{"compound": "hexagonal KB4N4", "space_group": "P-6m2, no. 187", "method": "r2SCAN+rVV10", "formation energy per atom [eV per atom]": -1.20}
{"compound": "rhombohedral BiFeO3", "method": "r2SCAN+U+rVV10", "formation energy per atom [eV per atom]": -1.55}
{"compound": "rhombohedral CaHf6TiCo6PtSb7As", "space_group": "R3m, no. 160", "method": "r2SCAN", "formation energy per atom [eV per atom]": -0.78}
{"compound": "InZr2Se4", "space_group": "P2/m", "method": "r2SCAN+rVV10", "formation energy per atom [eV per atom]": -1.31}